Computed values

HSE06@PBE run on hexagonal magnesium sulphide [P6₃mc] finished: calculated smallest valence-to-conduction band gap at the same k-point = 4.365 eV
HSE06@PBE run on InGaAlAs3 [Imm2], (010) surface, 6.2 Å film finished: calculated smallest valence-to-conduction band gap at the same k-point = 1.382 eV
GLLB-SC run on chalcopyrite lithium gallium ditelluride finished: calculated smallest valence-to-conduction band gap at the same k-point = 2.668 eV; vs expt.: band gap 2.31 eV (chalcopyrite)
DFT (LDA) run on tetragonal GaRbF₄(100) slab [I4̄m2], 3.7 Å thin film finished: calculated smallest valence-to-conduction band gap at the same k-point = 4.596 eV
PBE0@PBE run on orthorhombic Al₂InN₃(110) slab [Cmc2₁], 9.8 Å thin film finished: calculated smallest valence-to-conduction band gap at the same k-point = 3.505 eV
HSEsol run on monoclinic Ge₂BiSbTe₅ [Cm] finished: calculated smallest valence-to-conduction band gap at the same k-point = 0.375 eV
DFT-r2SCAN run on trigonal Ge₂Si(112̄0) slab [P3m1], 4.0 Å thick hydrogen-passivated film finished: calculated smallest valence-to-conduction band gap at the same k-point = 2.395 eV
DFT-PBEsol run on Cu2O [Pn-3m] finished: calculated smallest valence-to-conduction band gap at the same k-point = 0.550 eV; vs expt.: band gap 2.1 eV (cuprite)